Task: estimate the phonons alone in r2SCAN, at 300 K result for BaCd2Ge2 [I4/mmm].
Answer: mean free path of electrons at 300 K in r2SCAN 8.6 nm

Q: What does DFT-r2SCAN give for PdAsP [Cc]?
A: The formation energy is -0.4 eV/atom.

Task: estimate the DFT-r2SCAN result for Li6Ir3Sb [P-31m].
Answer: formation energy -0.2 eV/atom

Task: estimate the DFT-HSE06 result for ZnBe(CN2)2 [C222].
Answer: net magnetic moment 0.0 μB/atom